First-principles data

HSE06 run on Si dangling bond backed by two Si and one Ge near the SiO2/Si0.75Ge0.25(110) interface, with the Si0.75Ge0.25 strained to Si, Si0.75Ge0.25 side of interface 2, d = 0.9 Å (remark: one site in one model) finished: total spin magnetisation in charge state 0 = 1 Bohr magnetons, d(Si–Si), shortest bond of the Si atom, q = 0 = 2.324 Å, IAO charge of the Si atom, charge state 0 = -0.10 e, largest atomic Hirshfeld spin population, on Si, charge state 0 = 0.54 Bohr magnetons
LC-ωPBE-D3(BJ)/SMD//B3LYP-D4 with no outer waters and a literature proton hydration energy run on ionization equilibrium [WO(OH)2(H2O)3]⁺ ⇌ H⁺ + [WO(OH)3(H2O)2] in aqueous media (remark: the same calculation in ωB97M-V/SMD missed its lab check; the method's mean absolute error on like measurements is 4.1 log units) finished: acidity constant pK_a at 25 °C = 0.4
RPBE run on diamond-cubic Ge (Fd-3m), O on Ge's site, at the measured lattice, charge -2, Cs symmetry finished: average distance between the defect O and its 2 neighbouring Ge atoms in a supercell of 64 lattice sites sampled at a single k-point = 1.876 Å
rev-vdW-DF2 run on solid Mn(C5H4tBu)2, molecular crystal, space group P21/c, 2 formula units per primitive cell finished: mean Mn-C bond length = 2.121 Å, shortest C···H contact between neighbouring molecules = 2.67 Å, minimum intermolecular H–H distance = 2.16 Å, minimum intermolecular C–C distance = 3.66 Å
a mean-field microkinetic model on r2SCAN+rVV10//rev-vdW-DF2 (worse than guessing on published processes) run on thermal ALD of NiSi2 on Si-terminated NiSi2(111) from Ni(dmap)2, then SiH3N(CH3)2, doses: 10 Pa for 2 s then 100 Pa for 10 s, with 5 s purges, dmap: 1-dimethylamino-2-propoxide (remark: this model missed its lab check; growth from the precursor alone may be false; the model has no sink for the precursor's carbon, so any that stays limits growth; saturation is unsure, as dense layers rebuild the surface; no growth of NiSi2, with solid SiO2 favoured; that may be false, as this functional puts deposition too far uphill) finished: net GPC (Ni, 200 °C) = 0.00 atoms/nm², net GPC (Si, 200 °C) = 0.00 atoms/nm², net GPC (Ni, 400 °C) = 0.00 atoms/nm², net GPC (Si, 400 °C) = 0.00 atoms/nm²
HSE06 run on wurtzite AlN co-doped with Ca (33.3% of cation sites) and V (16.7% of cation sites), unstressed, disorder represented by a single Al24Ca16V8N48 quasirandom cell (remark: the same calculation in r2SCAN+rVV10 missed its lab check) finished: high-frequency dielectric constant perpendicular to the c axis = 5.16, out-of-plane optical dielectric constant (parallel to c) = 5.01
r2SCAN+rVV10//rev-vdW-DF2 run on elementary step SiBr3N(CH3)2* + * → SiBr2N(CH3)2* + Br* on tetragonal MoSi2(112) with Si termination (remark: the same calculation in rev-vdW-DF2 missed its lab check) finished: transition-state energy relative to the adsorbed reactant = 0.70 eV, energy of the activated complex relative to the reactant in the gas phase = -0.39 eV
HSE06 (partly with r2SCAN force constants) + T-matrix and Boltzmann transport run on zinc-blende SiC, yttrium substitutional on silicon (Y_Si), charge state -1, free-carrier scattering neglected (remark: the same calculation in r2SCAN missed its lab check on dopants that give free carriers; the defect's scattering is probably a little low; may not be converged in the phonon mesh; from a small supercell, whose images affect the defect strongly) finished: defect concentration for a 10% reduction in lattice thermal conductivity at 300 K = 1.5e+18 cm^-3, defect concentration for a 50% reduction in lattice thermal conductivity at 300 K = 4.5e+19 cm^-3
harmonic transition-state theory on optB88-vdW//rev-vdW-DF2 run on the reaction NH3* + Cl* → NH2* + HCl* on Rh(111) precovered with 6.0 Cl per nm², 1.01 nm² cell (remark: the same calculation in rev-vdW-DF2 missed its lab check on clean surfaces' barriers) finished: log10 of the forward rate constant in site⁻¹ s⁻¹ at 200 °C and unit coverages = -7.5, log10 of the forward rate constant in site⁻¹ s⁻¹ at 300 °C and unit coverages = -4.1, log10 of the forward rate constant in site⁻¹ s⁻¹ at 400 °C and unit coverages = -1.6, log10(k_rev/s⁻¹) at 300 °C, per site at unit coverages = 7.4
HSE06 run on Se adatom on a freestanding 2H-MoS2 monolayer finished: equilibrium charge state at midgap = 0.00 e, single stable charge state = 0.00 e
unimolecular rate theory on r2SCAN-D4//PBE0-D3(BJ) run on gaseous BHBr2, 10 Pa in 100 Pa N2 (remark: the same calculation in ωB97M-V missed its lab check on main-group rates) finished: log10 of the total rate of unimolecular breakdown in one step, in s⁻¹, at 100 °C = -37.5, log10 of the total rate of unimolecular breakdown in one step, in s⁻¹, at 200 °C = -27.1, log10 of the total rate of unimolecular breakdown in one step, in s⁻¹, at 300 °C = -20.4, log10 of the total rate of unimolecular breakdown in one step, in s⁻¹, at 400 °C = -15.7
r2SCAN+rVV10 run on bare W(110), reaction AlEt3 → C6H14Al* + H* (by C-H scission; AlEt3 = triethylaluminium), 1.13 nm² cell finished: partial charge of the reacting W atom at the transition state from Bader analysis = 0.11 e, partial charge of the reacting C atom at the transition state from Bader analysis = -0.84 e, partial charge of the reacting H atom at the transition state from Bader analysis = -0.27 e
TASK on r2SCAN geometries run on Nb-doped InGaZnO4 (R3m, 6.25% of Ga sites, 7.7×10²⁰ cm⁻³), ordered uncharged dopants of point symmetry m, crystal with separate gallium and zinc layers, r2SCAN-optimized lattice of the undoped material, spin-orbit effects ignored (remark: not checked against measurements; another form is close in energy, and other methods may prefer it) finished: mean energy of the second-lowest majority-spin Nb d level in the conduction band (above the valence band edge) = 4.02 eV, bottom of the second-lowest majority-spin Nb d level in the conduction band (above the valence band edge) = 3.99 eV, top of the second-lowest majority-spin Nb d level in the conduction band (above the valence band edge) = 4.11 eV, filling of the second-lowest majority-spin Nb d level in the conduction band = 0.0 %, share on Nb of the second-lowest majority-spin Nb d level in the conduction band = 71 %
B2GP-PLYP-D3(BJ)//ωB97X-D3(BJ) run on gas-phase dissociative electron attachment e⁻ + Ru(allyl)Cl(CO)3 → RuCl(CO)3⁻ + allyl (remark: not checked against measurements) finished: minimum energy thermochemically required for the reaction at 0 K = -0.34 eV
HSE06 run on α-Si3N4 (P31c), antimony substitutional on silicon (Sb_Si), 6c Wyckoff site, 4 N neighbors, mean distance 1.74 Å (remark: this charge state isn't settled) finished: shortest Sb–N bond length, q = -3 = 2.07 Å, off-centre displacement of the Sb atom at charge -3 = 1.74 Å, shortest Sb–N bond length, q = -4 = 2.13 Å, off-centre displacement of the Sb atom at charge -4 = 0.62 Å, shortest Sb–N bond length, q = -5 = 2.19 Å, off-centre displacement of the Sb atom at charge -5 = 0.60 Å
PBEsol ΔSCF on r2SCAN+rVV10 geometries run on hydroxylated anatase TiO2(001) at a terminal OH coverage of 4.7 nm⁻², C atom (in C4H13N2OTi; bonded to 3 H and N; one of 4 alike) of the adsorbed product of the step O-Ti(NMe2)3* + H2O → O-Ti(NMe2)2(OH)* + HNMe2 (earlier: Ti(NMe2)4 binds at O-H and loses NMe2 as HNMe2), adsorbed at an areal density of 0.78/nm² (remark: not checked against measurements; the real surface's full reconstruction is left out; the product may have lower forms) finished: C 1s binding energy shift relative to C bonded to 3 H and N in gas-phase TDMAT = -0.06 eV
r²SCAN run on antiperovskite InNi3N, relaxed using the r2SCAN functional finished: ρ₀λ figure of merit in the constant-mean-free-path approximation = 20.4 ×10⁻¹⁶ Ω m²
r2SCAN-D4/SMD//B3LYP-D4 run on aqueous cleavage of the Si-O bond of Si(OH)-O at a corner of the cube Si8O12, whose other corners bear H (a cluster model of SiO2) by water, 3 additional explicit water molecules, pure water, associative pathway, not the lowest one found (remark: this method missed its lab check) finished: effective activation Gibbs energy at 25 °C (maximum rise above the lowest preceding minimum, reactants included) = 91.4 kJ/mol
r2SCAN+rVV10 run on M-phase (P21/c) Hf0.5Zr0.5O2 (-111) film with 5 layers of metal ions and vacuum on both sides, ordering: alternating Hf/Zr planes, in-plane lattice: relaxed, areas: as cut, adsorbates: none (remark: not checked against measurements; the k-mesh can miss a band edge) finished: ionization energy averaged over both surfaces = 6.89 eV, mean electron affinity of the two faces = 2.93 eV, calculated energy band gap (counting any surface states) = 3.96 eV
ωB97M-V/C-PCM//B3LYP-D4 run on H3O⁺-assisted cleavage of the Al–O bond by HF in water for the Al(OH)F(H2O)-OAl(OH)2(H2O) cluster model of Al2O3, pathway with the new ligand coordinating to the metal first, 3 additional explicit waters, preformed etchant complex at 1 mol/L (remark: this method missed its lab check; the metal has fewer neighbors than in many solids, so may react far more easily than its film; the metal may hold too few waters; ωB97M-V's barriers on metals are below measured ones; forms with a further bridge, which can be much lower, were left out) finished: effective activation Gibbs energy at 25 °C (maximum rise above the lowest preceding minimum, reactants included) = 60.8 kJ/mol, per-bond log10 TST rate (rate in s⁻¹) for 1 M preassociated etchant at T = 25 °C = 2.1
HSE06 on r2SCAN geometries run on amorphous Ga-Zn oxide (Ga:Zn = 5:1), O atom (bonded to 3 Ga; 3.44 Å from the defect) at interstitial H (charge +1; as a hydroxyl; nearest metals Ga at 2.5 Å, Ga at 2.5 Å, Zn at 2.6 Å, Zn at 2.9 Å and Ga at 3.1 Å) (remark: such values missed their lab check; a learned potential made the glass) finished: ¹⁷O QCC (C_Q) = 6.14 MHz
ωB97M-V//PBE0-D3(BJ) run on gaseous CoCl2(NHMe2) finished: multiplicity (2S + 1) of the ground state = 4
ωB97M-V//ωB97X-D3(BJ) run on gas-phase dissociative ionization e⁻ + Te(vinyl)2 → Te(vinyl) + C2H3⁺ + 2 e⁻ (remark: not checked against measurements) finished: minimum energy thermochemically required for the reaction at 0 K = 11.02 eV
r2SCAN ΔSCF on r2SCAN+rVV10 geometries run on dehydrated a-SiO2 (strained, exposed Si sites, 1.4 free OH nm⁻²), surface O atom (bonded to Si, and to In of the adsorbate; 0.8 Å below the adsorbate-free surface's top heavy atom) beside reacted InMe3 (split into C2H6In (on O) and CH3 (on Si)), adsorbed at an areal density of 0.69/nm² (remark: its lab check passed, but had no case like this; one small patch, and a learned potential made the glass; the surface is metastable, as it has a lower form; other products may be lower) finished: O 1s core-level binding energy (CLBE, from the surface's pre-adsorption vacuum level, aligned to one measured peak) = 536.05 eV, oxygen 1s core-electron binding energy shift (ΔCEBE) from the same level in the substrate = -2.12 eV, O 1s CLS in the initial-state approximation, relative to the substrate peak = -1.47 eV, final-state component of the O 1s CLS (referenced to the substrate line) = -0.65 eV
TASK on r2SCAN geometries run on As-doped Si3Ge (P-4m2, 6.25% of Ge sites substituted, 7.5×10²⁰ cm⁻³), non-SOC calculation, ordered alloy host at its undoped r2SCAN lattice constants, periodic neutral impurity array (remark: the same calculation in HSE06 missed its lab check) finished: cc component of the optical mass tensor for undoped host bands rigidly filled to the same electron density = 0.404 m0, free-carrier optical mass for light polarized perpendicular to c (rigid-band host, equal electron concentration) = 0.450 m0
HSE06+rVV10 on r2SCAN+rVV10 geometries run on isolated Cd atom on unsupported graphene with a tetravacancy centred on one C site, its three neighbours also missing (remark: the same calculation in r2SCAN+rVV10 missed its lab check) finished: binding strength at the deepest site, measured from the isolated atom (positive if bound) = 0.19 eV, energy change from an adatom on the pristine sheet to the most stable site = -0.01 eV
r2SCAN+rVV10 run on wurtzite Al0.67Sc0.33N co-doped with Zn (2.08% of cation sites) and Si (2.08% of cation sites), unstressed, disorder represented by a single Al30Sc16SiZnN48 quasirandom cell (remark: not checked against measurements) finished: a lattice parameter = 3.259 Å, c-axis lattice constant = 5.002 Å
rev-vdW-DF2//r2SCAN+rVV10 run on β-ZrF4(100) with one added ZrF4 unit, reaction Zr(NH3)* + 4 F* → ZrF4(NH3)(g) at the added Zr atom (originally bonded to 6 F), 1.54 nm² cell (remark: not checked against measurements) finished: etch product desorption energy = 1.78 eV
ωB97M-V//ωB97X-D3(BJ) run on gas-phase dissociation MoMeF3 → MoMeF2 + F (remark: not checked against measurements) finished: bond dissociation energy D_0 = 5.06 eV
r2SCAN+rVV10 run on charge-compensated Cd-doped tetragonal ZrO2 (P42/nmc) with Cd on 3.12% of cation sites and vacancies on 1.56% of O sites, unstressed, disorder represented by a single Zr31CdO63 quasirandom cell finished: mean Cd charge state from Bader partitioning, positive for electron loss = 1.35 e, mean Zr charge state from Bader partitioning, positive for electron loss = 2.69 e, mean O charge state from Bader partitioning, positive for electron loss = -1.35 e
DD-PBE0 + transition-state theory with r2SCAN prefactors run on H_i in a-In-Ga-Zn-O (In:Ga:Zn = 1:3:2), N = 168 atoms, sample 1 (remark: a learned potential made the glass; the activation energy is too high, to judge by measurements) finished: activation energy for defect diffusion (charge +1, 100–400 °C) = 1.38 eV, log10 of the Arrhenius prefactor of the diffusivity in cm²/s for charge +1 between 100 and 400 °C = -1.1
r2SCAN + T-matrix and Boltzmann transport run on rhombohedral GaInZnO4 (R3m), zirconium substitutional on indium (Zr_In), ordered model, q = +1, n_def = 1×10²⁰ cm⁻³, without phonon-carrier scattering (remark: this method missed its lab check on dopants that give free carriers; the change in the bonds probably reaches beyond the atoms calculated; the real, disordered material conducts heat much less well) finished: average defect scattering rate of 0.5 THz phonons from mass contrast alone = 0.00065 ns⁻¹, average defect scattering rate of 1 THz phonons from mass contrast alone = 0.010 ns⁻¹, average defect scattering rate of 1.5 THz phonons from mass contrast alone = 0.056 ns⁻¹, average defect scattering rate of 2 THz phonons from mass contrast alone = 0.16 ns⁻¹, average defect scattering rate of 3 THz phonons from mass contrast alone = 13 ns⁻¹, average defect scattering rate of 4 THz phonons from mass contrast alone = 4.1 ns⁻¹